Calculated properties

gallium nitride (GaN), (Ge_Ga + Mn_Ga) complex, charge 0, spin 5/2, about C1 symmetry, nucleus: Ge with 4 N at 1.83 to 1.89 Å, part of the defect, 3.21 Å from the atom with the most spin; PBEsol on HSE06 geometries; nuclear quadrupole coupling constant C_Q of ⁷³Ge: 15.3 MHz; local spin population from Voronoi analysis: 0.016 electrons
m-hafnium oxide, (Sc_Hf + Ta_Hf) complex, charge +1, spin 1/2, about C1 symmetry, nucleus: Hf with 7 O at 2.04 to 2.24 Å, 2.24 Å from the atom with the most spin; HSE06 (remark: the isotropic part lacks core polarization); isotropic hyperfine coupling constant of ¹⁷⁷Hf: -14.1 MHz; dipolar ¹⁷⁷Hf hyperfine coupling constant T (A∥ = a_iso + 2T): -0.66 MHz
the aqueous cleavage of the Si-C bond of Si(OH)3-CH3 (a cluster model of a low-k organosilicate) by HF, 6 further explicit waters, etchant at 1 mol/L, associative path; LC-ωPBE-D3(BJ)/SMD//B3LYP-D4 (remark: this method missed its lab check; the change with temperature is unreliable); log10 of the reaction rate per bond in 1/s from the Eyring equation at 80 °C with 1 M etchant: -14.5
a-Ga-Zn-O (cation ratio Ga:Zn = 5:1), Ga atom (bonded to 4 O; 3.05 Å from the defect) at interstitial H (charge -1; as H on metal; nearest metals Ga at 1.6 Å, Zn at 2.0 Å, Ga at 3.1 Å, Zn at 3.1 Å and Zn at 3.2 Å); HSE06 on r2SCAN geometries (remark: such values missed their lab check; a learned potential made the glass; usually not the lowest form at this charge; includes a lasting rearrangement of the glass); ⁷¹Ga C_Q: -10.8 MHz
cubic diamond (carbon), Ga_C, net charge +1, S = 1 spin state, roughly trigonal (C_3v); HSE06 (remark: probably depends on the cell's size); total spin population on the C atoms: 1.86 electrons; total spin population on the Ga atoms: 0.14 electrons
YAl3N4 (Cm), Re_Al, chemically ordered alloy, 2a site, 4 N neighbors, mean bond length 1.96 Å; DD-RSH-CAM; d_NN(Re–N) at q = 0: 1.92 angstrom; off-centre displacement of the Re atom at charge 0: 0.54 angstrom; d_NN(Re–N) at q = -1: 1.91 angstrom; off-centre displacement of the Re atom at charge -1: 0.62 angstrom; d_NN(Re–N) at q = -2: 2.02 angstrom; off-centre displacement of the Re atom at charge -2: 0.69 angstrom
amorphous Ga-Zn oxide (Ga:Zn = 2:1), O atom (neighbours Ga at 1.90 Å (which has 4 O), Zn at 1.98 Å (4 O), Zn at 2.05 Å (4 O), Zn at 2.10 Å (4 O); 1.75 Å from the defect) at an O vacancy (charge +2; the missing O was bonded to 2 Ga and 2 Zn; nearest metals Ga at 1.8 Å, Zn at 2.3 Å, Zn at 2.6 Å, Ga at 2.6 Å and Zn at 3.0 Å), 1 eV broadening, energy scale calibrated to ZnO's measured peak; LAK with a full core hole on r2SCAN geometries (remark: such values missed their lab check; a learned potential made the glass; includes a lasting rearrangement of the glass); rising-edge energy at 0.25 Mb in the O K-edge absorption spectrum: 531.71 eV; O K-edge absorption centroid position in the 528–548 eV window: 538.43 eV; O K-edge NEXAFS peak position (1st of 3): 532.6 eV; photon energy of O K-edge absorption peak 2 of 3: 537.5 eV; energy position of peak 3 of 3 in the O K-edge absorption spectrum: 542.3 eV
6-layer MoS2 in AbA BcB CaC BcB AbA BcB stacking, stacking order: bottom → top, anions: uppercase; rev-vdW-DF2 (remark: not checked against measurements); energy of the valence band top measured from the vacuum level above: -5.495 eV; vacuum-aligned CBM (top-side vacuum reference): -4.590 eV
gaseous SbH(NHtBu), name: (tert-butylamido)hydridoantimony; ωB97M-V//ωB97X-D3(BJ) (remark: not checked against measurements); adiabatic EA: 1.12 eV
Sr-doped antipolar orthorhombic Pbca HfO2 with 6.25% Sr on the cation sites and 3.12% charge-compensating O vacancies on the O sites, in-plane cell vectors of the polar phase's (111) plane scaled by 0% biaxial strain, own orientation of lowest energy, one special quasi-random Hf30Sr2O62 cell; PBEsol (remark: not checked against measurements); min(a_pc, b_pc, c_pc): 5.023 angstrom; middle pseudocubic lattice parameter: 5.118 angstrom; pseudocubic long-axis length: 5.248 angstrom
amorphous HfAl2O5, one triplet O2 molecule, at one cell's bottleneck, in a ring of 3 Al, 1 Hf and 4 O atoms, centred 1.84 Å from the nearest atom of the undisturbed glass, closest contact O to O 2.11 Å; r2SCAN on r2SCAN+rVV10 geometries (remark: not checked against measurements; a learned potential made the glass; bonds of the glass change; the search can miss sites where the gas takes an electron or reacts; for the intact gas, which may also react with the glass; the gas is partly an ion, which semilocal DFT favours; some of the gas's spin passes to the glass; another electronic state may be lower; a lower path may be missing); permeation activation energy E_P (maximum along the most favorable pathway through the glass, measured from the free gas): 3.60 eV; migration barrier from the lowest-energy site to the highest saddle point on the most favorable path through the glass: 2.73 eV
hydroxylated β-Ga2O3(010), with 5.8 terminal OH and 5.8 bridging OH per nm², adsorbed product of the step O-GaMe2* → O-Ga(CH2)* + CH4 (earlier: GaMe3 binds at O-H and loses Me as CH4), coverage 0.73 per nm²; r2SCAN on r2SCAN+rVV10 geometries (remark: the product may have lower forms); adsorbate-induced VL shift vs. the surface before adsorption: -0.33 eV